First-principles data

intermetallic Mg₂Pt₃In (Cmmm, No. 65) | r2SCAN | ωp: 6.41 eV | vF,rms: 11.5 ×10⁵ m/s | product of resistivity and mean free path: 14.3 ×10⁻¹⁶ Ω m² | minimum unscreened plasma frequency: 4.94 eV | maximum plasma energy ħω_p: 8.16 eV | resistivity–mean free path product along the best axis: 8.89 ×10⁻¹⁶ Ω m²
cobalt iridium germanide (CoIrGe₄) (P4/mmm, No. 123) | r2SCAN | ωp: 5.12 eV | vF,rms: 6.47 ×10⁵ m/s | product of resistivity and mean free path: 12.9 ×10⁻¹⁶ Ω m² | minimum unscreened plasma frequency: 4.64 eV | maximum plasma energy ħω_p: 5.35 eV | resistivity–mean free path product along the best axis: 11.8 ×10⁻¹⁶ Ω m²